Computed values

trigonal ordered GaTe$_{0.75}$S$_{0.25}$ in P3m1, neutral point defect V$_{Ga}$ (site 1 of 4), (0001)-oriented, in-plane biaxial strain of -2%, supercell size 32 atoms by PBE+D3(BJ) -> average nearest-neighbor outward relaxation at the defect site -0.564 Å, largest displacement magnitude among host-lattice atoms 1.153 Å
orthorhombic CoCuSi$_{2}$(010) slab in Pmc2$_{1}$, film thickness 11.3 Å by DFT-PBEsol -> surface energy γ 1.92 J m⁻²
2H-silver(0001) slab, film thickness 4.7 Å by DFT (LDA) -> near-Fermi-level density of states (DOS, window half-width ≈ 0.2 eV) 0.292 states/eV per atom
germanium selenide (GeSe), neutral point defect V$_{Se}$ in a sheet, 36 atoms per supercell by DFT-HSE06 (remark: doubtful) -> CBM depth below vacuum 3.59 eV
monoclinic ordered W$_{0.5}$Mo$_{0.5}$Te$_{2}$ in Cm, isolated sheet, 1 layer thick by rVV10 -> cleaving energy 0.45 J m⁻²
rhombohedral ordered Na$_{0.5}$Li$_{0.5}$Ta$_{0.75}$Nb$_{0.25}$O$_{3}$ in R3 by r²SCAN+D3(BJ) -> volume 11.2 Å³/atom
trigonal ordered Mg$_{0.5}$Zn$_{0.5}$Te(11-20) slab in P3m1, film thickness 11.2 Å by DFT-PBE -> theoretical bandgap energy 2.05 eV
trigonal ordered HfTa$_{0.5}$Nb$_{0.5}$N$_{2}$ in P3m1, point defect W$_{Ta}$, on 1 of 4 sublattice sites by DFT-PBE -> near-Fermi-level density of states (DOS, window half-width ≈ 0.4 eV) 0.257 states/eV per atom
monoclinic SnSSe in Cm, isolated sheet, 2 layers thick by rev-vdW-DF2 (remark: doubtful) -> CBM depth below vacuum 5.53 eV
Pb2SSe in R-3m, (11-20) surface, 8.6 Å film by DFT-PBE -> CBM depth below vacuum 3.41 eV
AgHf2N3 in R-3m, (11-20) surface, 9.8 Å film by DFT-PBE -> CBM depth below vacuum 2.63 eV
Fe2PtPd in Pmmm by EAM (force field) -> lowest zone-center optical phonon frequency (negative if imaginary) 81.74 cm⁻¹
Na2CuF4 in P21/c, (010) surface, 13.8 Å film by revPBE -> magnetization M 0.14 Bohr magnetons per atom
tetragonal YGaN$_{2}$ in P-4m2, point defect Ca$_{Y}$, on 1 of 8 sublattice sites by DFT-PBEsol (remark: doubtful) -> total spin moment per cell 0.254 μ_B, largest local magnetic moment (spin contribution) 0.019 μ_B
tetragonal PtPb$_{4}$(100) slab in P4/nbm, film thickness 6.7 Å by EAM (force field) -> surface energy γ 0.05 J m⁻²
WMoN2 in P3m1, (11-20) surface, 7.0 Å film by DFT-PBE -> WF 4.15 eV
bismuth telluride (Bi$_{2}$Te$_{3}$), isolated sheet by PBE+D3(BJ) -> electron effective mass m* 0.09 m_e
wurtzite aluminum nitride(11-20) slab, film thickness 6.3 Å by SCAN (remark: doubtful: it includes the strain energy of another functional's geometry) -> surface energy γ 2.47 J m⁻²
rhombohedral ordered Ta$_{0.75}$Nb$_{0.25}$C in R-3m by r²SCAN+rVV10 -> near-Fermi-level density of states (DOS, window half-width ≈ 0.4 eV) 0.314 states/eV per atom
alpha-HGaO$_{2}$(010) slab in Pnma, film thickness 4.5 Å by DFT-PBEsol -> CBM depth below vacuum 5.68 eV
β-silicon nitride(0001) slab in P6$_{3}$/m, film thickness 4.4 Å by DFT-PBEsol -> theoretical bandgap energy 1.26 eV [measured: bulk Si3N4 (amorphous): band gap = 5.0 eV (298 K)]
4H-tin diselenide, neutral point defect H$_{i}$, in-plane strain: -3% biaxial, plane: (0001), cell size: 24 atoms, μ_Se at the Se-rich limit by PBE+D3(BJ) -> formation enthalpy 0.60 eV
monoclinic ordered W$_{0.5}$Mo$_{0.5}$S$_{1.25}$Se$_{0.75}$ in Cm, isolated sheet, 1 layer thick by r²SCAN+D3(BJ) (remark: doubtful) -> ionisation energy 5.66 eV
orthorhombic Fe$_{2}$Ni(110) slab in Cmme, film thickness 5.8 Å by DFT-r2SCAN (remark: doubtful: the cell's symmetry or starting geometry may have kept it from a lower structure) -> WF 4.22 eV